First-principles data

Calculations on Nb3Al3N in Fd-3m with r2SCAN yield a wavelength of the reflectance dip of 410 nm and a R_min at the reflectivity dip of 50 %. With r2SCAN, we obtain for CaAg2Si2 in P4/nmm a wavelength of the reflectance dip of 490 nm and a R_min at the reflectivity dip of 35 %. With r2SCAN, we obtain for Co2GaGe in P4/mmm, #123 a wavelength of the reflectance dip of 740 nm and a R_min at the reflectivity dip of 44 %. Calculations on La4SSbSe2 in Imma, #74 with r²SCAN+rVV10 yield a wavelength of the reflectance dip of 670 nm and a R_min at the reflectivity dip of 13 %. Calculations on Ta6Ti2W in P-3m1, #164 with r2SCAN yield a wavelength of the reflectance dip of 520 nm and a R_min at the reflectivity dip of 42 %. Calculations on ZrTa2Ga4 in I4/mmm with r2SCAN yield a wavelength of the reflectance dip of 520 nm and a R_min at the reflectivity dip of 46 %. With r2SCAN, we obtain for AlN2Ti in P4/mmm, #123 a wavelength of the reflectance dip of 520 nm and a R_min at the reflectivity dip of 5 %. Calculations on VCuZn in Cmme with r2SCAN yield a wavelength of the reflectance dip of 450 nm and a R_min at the reflectivity dip of 56 %. With r2SCAN, we obtain for LaPd3Y in Cmcm, #63 a wavelength of the reflectance dip of 660 nm and a R_min at the reflectivity dip of 43 %. With r2SCAN, we obtain for Co2PdTi5Zr2 in P4/mbm, #127 a wavelength of the reflectance dip of 440 nm and a R_min at the reflectivity dip of 52 %. With r2SCAN, we obtain for ScIr3 in I4/mmm a wavelength of the reflectance dip of 410 nm and a R_min at the reflectivity dip of 51 %. With r2SCAN, we obtain for BHf in Cmcm, #63 a wavelength of the reflectance dip of 420 nm and a R_min at the reflectivity dip of 33 %.